Simulation summary

crystal, symmetry, system, method, result
MgZn3S2Te2, "Pm, monoclinic", -, PBEsol, formation energy -0.64 eV/atom
gamma-WO3, -, -1% uniaxial strain parallel to [100], PBEsol, lowest optical phonon at the zone centre (negative if imaginary) 29.74 cm⁻¹